Calculations on Ba<sub>2</sub>ZnSe<sub>3</sub> (Pnma) with strained cells' stresses (r2SCAN+rVV10) yield an input longitudinal modulus for the AMSET calculation of 74 GPa.